Within GGA-PBEsol, ordered In$_{0.5}$Ga$_{0.5}$As (space group P4/mmm, #123) is found to have an atomic volume of 20.8 A^3/atom.

Co2FeSi (space group Fm-3m) was studied in GGA-PBEsol, where its density of states within about 0.2 eV of the Fermi energy equals 1.237 states/eV per atom, its mean Fermi speed equals 2.069 10⁵ m/s, its spin polarisation near the Fermi level equals -70.04 %, its Hill shear modulus equals 81.05 GPa, its polycrystalline Young's modulus (Hill) equals 217.6 GPa and its elastic stiffness constant C$_{11}$ equals 274.5 GPa.